First-principles data

crystal & space group & theory & remark & shortest O–X distance (X in the first shell) [Å] & longest O bond length in the first coordination shell [Å] \\
\hline
Cu$_{2}$InAlO$_{4}$ & #10 & DFT-PBEsol & - & 1.830 & 2.187 \\
HfTi$_{3}$O$_{8}$ & #8 & DFT (r2SCAN) & - & 1.898 & 2.131 \\
scandium tantalate & #4 & DFT (r2SCAN) & - & 1.950 & 2.282 \\
thionyl dichloride & #14 & HSE06+D3 & - & 1.429 & 1.429 \\
In2Ga2ZnCuO8 & Pm & DFT (r2SCAN) & - & 1.923 & 2.213 \\
C$_{3}$H$_{6}$O & #14 & r²SCAN+D3(BJ) & - & 1.216 & 1.216 \\
N-niobium(V) oxide & - & hybrid DFT (HSE06) & - & 1.735 & 2.007 \\
foordite (tin niobate) & - & DFT (r2SCAN) & - & 1.838 & 2.198 \\
YbIn$_{2}$O$_{4}$ & #12 & DFT (r2SCAN) & - & 1.987 & 2.302 \\
C$_{6}$H$_{6}$N$_{2}$O$_{4}$S & #9 & HSE06+D3 & - & 1.223 & 1.424 \\
MnTiVO4 & Cm & DFT-PBEsol & - & 1.969 & 2.127 \\
C$_{2}$H$_{4}$O$_{2}$SSe & #7 & r²SCAN+D3(BJ) & - & 1.447 & 1.447 \\
delafossite CuInO2 & R-3m & DFT-PBEsol & doubtful & 1.824 & 1.824 \\
double perovskite tricalcium tungstate & - & hybrid DFT (HSE06) & - & 1.912 & 1.931 \\